Computed values

Calculations on Ag$_4$Sn$_3$Se$_8$ in No. 166 ((11-20) in-plane biaxial strain of -2.4%) with r2SCAN yield a strain along the (11-20) plane normal of 2.635 %.
Calculations on C$_{16}$H$_{14}$IN$_3$Se$_2$ in No. 1 with HSE06+D3(BJ) (remark: doubtful) yield a harmonic mean of the directional hole effective masses of 3.789 m₀.